Calculations on the neutral bismuth vacancy in Li4SrBi2 (#166) (49-atom cell, from the pure elements) with r2SCAN+rVV10 (remark: doubtful) yield an E_form of 3.66 eV. With GGA-PBEsol, we obtain for a neutral Ti vacancy in Sc3TiN4 (Cmmm) (32-atom cell, from the pure elements) an E_form of 6.41 eV. With GGA-PBEsol, we obtain for a neutral nickel-on-iron antisite (next to 6 Ni and 6 Pt) in Fe3Pt4Ni5 (#115) (48-atom cell, from the pure elements) an E_form of 0.24 eV. Calculations on neutral interstitial rubidium in RbO8 (#123) (36-atom cell, Rb-rich) with TM (remark: doubtful: it includes the strain energy of another functional's geometry) yield an E_form of -1.84 eV.